amorphous InGaZnO4, H atom (neighbours Zn at 1.62 Å (which has 3 O), In at 1.91 Å (4 O); nearest O at 2.45 and 2.58 Å) at an O vacancy holding one H (charge -1; as H on metal; the missing O was bonded to 1 In, 1 Ga and 1 Zn; nearest metals Ga at 1.4 Å, In at 1.7 Å, Zn at 2.2 Å, Zn at 3.3 Å and In at 3.5 Å)
functional: LAK on r2SCAN geometries
remark: such values missed their lab check, which had only other elements; a learned potential made the glass; metals trap two of the electrons, and in HSE06 such forms are almost never as stable as charge +1
²H QCC (C_Q): 0.096 MHz
quadrupolar asymmetry parameter η$_{Q}$: 0.02

amorphous indium-zinc oxide (1:3 In:Zn), H atom (of a hydroxyl; nearest O at 1.003 and 1.65 Å; its O has Zn at 2.03 Å (which has 4 O), Zn at 2.04 Å (4 O), Zn at 2.09 Å (4 O)) at interstitial H (charge +1; as a hydroxyl; nearest metals Zn at 2.3 Å, Zn at 2.4 Å, Zn at 2.4 Å, Zn at 2.6 Å and Zn at 2.6 Å)
functional: LAK on r2SCAN geometries
remark: such values missed their lab check, which had only other elements; a learned potential made the glass
²H QCC (C_Q): 0.180 MHz
quadrupolar asymmetry parameter η$_{Q}$: 0.02